Simulation summary

We ran r²SCAN+rVV10 on an SnS-type monolayer of PbSnSSe (Sn and Se above, Pb and S below) (relaxed from a polar start) (remark: not checked against measurements) and found that its minus the ionisation energy measured to the vacuum above, at 0.84 of the way from Γ to X is -4.665 eV and its CB edge position (0.84 of the way from the zone centre to Y) vs. top vacuum level is -3.295 eV.
When H$_{i}$–O$_{As}$ in AlAs (charge 0) is calculated with r²SCAN, the atoms-in-molecules (AIM) charge of one aluminum atom 1.5 Å from the defect's center is 2.12 e, the Bader charge of one Al atom 2.5 Å from the defect center (lower value of the 2 types at that distance) is 2.02 e, the 2-atom average QTAIM charge for the higher-valued of 2 kinds of Al site 2.5 Å from the defect centre is 2.11 e, the ⟨q$_{Bader}$⟩ over 2 As atoms at 3.5 Å from the defect centre is -1.95 e, the ⟨q$_{Bader}$⟩ over 3 As atoms at 3.8 Å from the defect centre is -1.96 e and the ⟨q$_{Bader}$⟩ over 2 As atoms at 3.9 Å from the defect centre is -2.00 e.